the AcBbA BcCaB to AcBbA CaAbC sliding transition in a bilayer of α-In₂Se₃-type In₂Te₃ with the fourfold sides facing (site order: bottom to top, uppercase = anion) was studied in DFT-LDA (remark: not checked against measurements; a layer's own planes slip at some shifts, so it may keep its form only by symmetry; a change to the β form may be easier than sliding), where its sliding activation barrier Ea equals 29.08 meV per unit cell and its energy barrier per unit area for interlayer sliding equals 1.847 meV Å⁻².

a bilayer of α-In₂Se₃-type In₂S₃ (fourfold side up) on α-In₂Se₃-type In₂S₃ (fourfold side down) sliding from AbBcA BaCcB to AbBcA CbAaC stacking (strain: +2% biaxial, stacking order: bottom → top, anions: uppercase) was studied in rev-vdW-DF2 (remark: not checked against measurements; this method probably binds layers somewhat too strongly; a change to the β form may be easier than sliding), where its sliding activation barrier Ea equals 25.99 meV per unit cell and its energy barrier per unit area for interlayer sliding equals 1.906 meV Å⁻².